Calculated properties

harmonic transition-state theory on RPBE//rev-vdW-DF2 predicts that the reaction Ru(acac)2(CO)2* → Ru(CH3C(O)CHC(CH2)O)(acac)(CO)2* + H* on Ru(0001) precovered with 5.0 H per nm² (1.59 nm² cell, acac: acetylacetonate) (remark: the search may have missed a lower arrangement of the layer; any barrier to entering the layer is left out; may be too fast, as any rise to the separated fragments isn't counted) has a log10 of the reactive sticking probability at 300 °C, assuming no blocking by the layer of -14.4.
r²SCAN+rVV10 predicts that wurtzite AlN with Zn on 16.7% of the cation sites and Hf on 16.7% of the cation sites ((0001) film at -2% biaxial strain, one quasi-random Al32Zn8Hf8N48 cell) has a calculated density of 5.460 g/cm^3, an effective polar phonon frequency normal to the c axis of 610 cm⁻¹ and an effective polar phonon frequency (∥ c) of 512 cm⁻¹.
PBEsol ΔSCF on r²SCAN+rVV10 geometries predicts that a C atom (bonded to 3 H and C; one of 4 alike) of intact adsorbed Si(OEt)4 on amorphous InGaZnO4 with 6.9 OH groups/nm² (coverage 0.86 per nm²) (remark: its lab check passed, but had no case like this; one small patch, and a learned potential made the glass; the surface is metastable, as it has a lower form; partly dissociated, with a bond stretched by over 18%; a bond of the surface opens) has an EB(C 1s) (adsorbate-free surface E_vac = 0, calibrated to one experimental line) of 289.38 eV.
r²SCAN on HSE06 geometries gives an O dopant on a C site in 3C-CSi in F-43m (3C polytype, charge +1, spin 1/2, about Td symmetry, nucleus: O with 4 Si at 1.99 to 2.02 Å, part of the defect, 1.99 Å from the atom with the most spin) (remark: the cell is far too small for this state; in a test radical the isotropic part was over 25% off the all-electron value) an isotropic hyperfine parameter a for ¹⁷O of -113 MHz and an axial component of the ¹⁷O hyperfine tensor, (A∥ − A_iso)/2 of 0.00 MHz.
r²SCAN on r²SCAN+rVV10 geometries predicts that a C atom (bonded to 3 H and C) of intact adsorbed EtOH on hydroxyl-covered monoclinic HfO2(-111) with OH densities of 2.3 nm⁻² (terminal) and 2.3 nm⁻² (bridging) (coverage 0.76 per nm²) has a ground-state partial charge on C from Bader analysis of 0.01 e, a final-state Bader charge of C, including the core-hole charge of -1.12 e and a core-hole-induced increase in the adsorbate's Bader electron count (overestimates CT) of 0.09.
r²SCAN+rVV10 predicts that coherently strained Fe on Ru(0001) (1 monolayer) has a WF of 4.67 eV, a closest film–substrate contact to Ru, first film layer of 2.52 Å, a Bader charge per atom in the first layer of 0.17 e, a top-layer spin magnetic moment per atom (Hirshfeld, absolute value) of 3.04 μB and a top-layer εd relative to EF of -1.33 eV.
ωB97M-V/SMD//B3LYP-D4 gives Si–O bond cleavage by aqueous F⁻ in the low-k organosilicate cluster model Si(CH3)3-OSiH3 (3 further explicit waters, etchant at 1 mol/L, associative path) (remark: this method missed its lab check; the change with temperature is unreliable) a maximum Gibbs energy rise from the reactants or any minimum to a later transition state at 80 °C of 97.0 kJ/mol and a log10 of the Eyring rate constant per bond (s⁻¹) at 80 °C and 1 M etchant of -1.5.
r2SCAN predicts that an O atom (of a hydroxyl; neighbours Zn at 2.08 Å (which has 5 O), In at 2.27 Å (6 O), In at 2.31 Å (4 O); H at 0.976 Å; 0.98 Å from the defect) at interstitial H (charge -1; as a hydroxyl; nearest metals Zn at 2.3 Å, In at 2.4 Å, In at 2.7 Å, In at 2.8 Å and In at 3.0 Å) in a-InGaZnO (In:Ga:Zn = 3:1:2) (remark: not checked against measurements; a learned potential made the glass; metals trap two of the electrons, and in HSE06 such forms are almost never as stable as charge +1; includes a lasting rearrangement of the glass; without the cell's charged background, about 0.2 eV higher per unit of positive charge; with the core hole its sign may differ) has an O 1s binding energy shift without final-state effects, relative to the O average in the defect-free film of 1.13 eV and an initial-state chemical shift of the O 1s XPS binding energy from the same atom's defect-free value of 1.22 eV.